Formula	Space group	Case	Theory	Remark	Result	lab value
MnTiO3	R3c	-	GGA-PBEsol	not the ground state	magnetic moment 1.0 μ_B/atom	-
AgNa4Cl5	Immm	-	GGA-PBEsol	-	average volume per atom 21 A^3/atom	-
SiAl2	P6222	-	RPBE	-	heat of formation 0.2 eV atom⁻¹	-
B1 NaI	-	-	r²SCAN	-	νH 0.254; polycrystalline longitudinal sound velocity 2.885 km s⁻¹; polycrystalline transverse sound velocity 1.658 km s⁻¹; Debye characteristic temperature from elastic data 169.5 K	Poisson's ratio 0.27 (cubic, polycrystal, 293 K), longitudinal speed of sound 2.731 km/s (NaCl structure, polycrystal, derived from elastic constants and density, VRH average), transverse speed of sound 1.518 km/s (NaCl structure, polycrystal, derived from elastic constants and density, VRH average), Debye temperature 164 K (cubic, single crystal)
W2Ta2Si3Ge	Pmm2	-	PET-OMAD-S (machine-learned potential)	without LO-TO splitting	maximum zone-center phonon frequency (no LO-TO splitting) 430 cm⁻¹	-
antifluorite Rb2Se	Fm-3m	+2.4% equibiaxial strain in (110), other strain components zero	GGA-PBE	-	elastic strain energy 4.603 meV per atom; average of the two in-plane principal stresses (tension taken as positive) 0.680 GPa	-
YInGa2O6	P-3m1	(0001)-plane biaxial strain: -3%	DFT-LDA	-	average electron effective mass 0.29 m0	-
Sc3AlO6	R3	on the lattice of AlIn3O6	GGA-PBE	doubtful	average electron effective mass 3.01 m0	-
Li2TiWO6	R3	pressure: 6 GPa	GGA-PBEsol	-	relative change in volume ΔV/V0 -5.704 %	-
ZnSiO3	Ibam	initially C2/c	DFT-LDA	-	heat of formation -2.4 eV atom⁻¹	ZnSiO3 (phase not stated): formation enthalpy -294.6 kcal/mol, or -2.555 eV/atom (298 K)
Tl6TeO6	R-3	+0.75% uniaxial strain along [1-100]	HSE06@PBE	-	computed smallest valence-to-conduction band gap at the same k-point 2.421 eV	-
ThTi2O6	C2/c	-	r²SCAN	-	static dielectric constant κ 34	-